DFT results

* NbSi5Mo2Ru4 [I4/mmm]: PET-OMAD-S (machine-learned potential) ΔE_f -0.52 eV atom⁻¹
* HgZn4SSe4 [R3m]: PET-OMAD-S (machine-learned potential) ΔE_f -0.58 eV atom⁻¹
* magnesium cadmium mercury telluride MgCdHgTe3 [Cm]: PBEsol ΔE_f -0.44 eV atom⁻¹
* RbVSe2 [I-4m2]: OFR2 (remark: doubtful: it includes the strain energy of another functional's geometry) ΔE_f -0.92 eV atom⁻¹
* HgGaF4 [P-1]: rVV10 ΔE_f -2.16 eV atom⁻¹
* tantalum zirconium titanium nitride TaZrTi2N4 [Pmm2]: PBEsol ΔE_f -1.67 eV atom⁻¹
* HfTi2Te3H6 [Cm]: PBEsol ΔE_f -0.50 eV atom⁻¹
* scandium indium aluminum nitride ScInAl2N4 [R-3m]: SOGGA ΔE_f -1.07 eV atom⁻¹
* intermetallic Sr2AuNi2 [Immm]: PET-OMat-S (machine-learned potential) ΔE_f -0.26 eV atom⁻¹
* gallium scandium oxide Ga3ScO6 [R-3]: MACE-MPA-0 (machine-learned potential) ΔE_f -2.30 eV atom⁻¹
* intermetallic Nb2Ir3 [Immm]: mBEEF ΔE_f -0.51 eV atom⁻¹
* molybdenum tungsten titanium silicide Mo2WTiSi4 [Pmm2]: MACE-MPA-0 (machine-learned potential) (remark: doubtful: it relaxed to a cell whose proportions differ from the given one's by over 8%) ΔE_f -0.27 eV atom⁻¹
* intermetallic Ta4Ni3 [P6/mmm]: HSE06 (remark: doubtful: it includes the strain energy of another functional's geometry) ΔE_f -0.14 eV atom⁻¹
* AuAsS2 [Cm]: rev-vdW-DF2 ΔE_f 0.00 eV atom⁻¹
* PtCuAsS2 [Cmc21]: PBEsol ΔE_f -0.45 eV atom⁻¹
* MgHfSiO5 [Cc]: MACE-MPA-0 (machine-learned potential) ΔE_f -3.20 eV atom⁻¹
* Li3AgBr3I [Cm]: optB88-vdW ΔE_f -1.59 eV atom⁻¹
* titanium hafnium antimonide Ti2HfSb [P4/mmm]: PBEsol ΔE_f -0.37 eV atom⁻¹
* SrNbO3 [R-3c]: mBEEF (remark: doubtful: it includes the strain energy of another functional's geometry) ΔE_f -3.07 eV atom⁻¹
* Y2AsTe [R-3m]: PET-MAD-S 1.6 (machine-learned potential) ΔE_f -1.76 eV atom⁻¹
* KRbMgZn2Se4 [Cm]: AM05 (remark: doubtful: it includes the strain energy of another functional's geometry) ΔE_f -0.98 eV atom⁻¹
* ScAl3GeO8 [Cm]: MACE-MPA-0+D3(BJ) (machine-learned potential) ΔE_f -2.99 eV atom⁻¹
* lead gallium aluminum selenide PbGaAlSe4 [P4/nbm]: optB88-vdW ΔE_f -0.74 eV atom⁻¹
* In2GaBAs4 [Pmm2]: HSE06 ΔE_f -0.13 eV atom⁻¹
* intermetallic Sr2PtPd3 [R-3m]: HSE06 ΔE_f -0.80 eV atom⁻¹
* Ti2WRh [P4/mmm]: PET-OMat-S (machine-learned potential) ΔE_f -0.45 eV atom⁻¹
* intermetallic BaCaPdCd [R3m]: HSE06 ΔE_f -0.45 eV atom⁻¹
* MgZnS2 [I41/amd]: PBEsol ΔE_f -1.02 eV atom⁻¹
* intermetallic GaZn5 [P-6m2]: r²SCAN ΔE_f 0.06 eV atom⁻¹
* LuCoBN [P4/nmm]: r2SCAN+rVV10 ΔE_f -1.23 eV atom⁻¹
* intermetallic BaSrAuAg [F-43m]: WC ΔE_f -0.40 eV atom⁻¹
* Ga2Al2PSbAs2 [Fmm2]: WC ΔE_f -0.33 eV atom⁻¹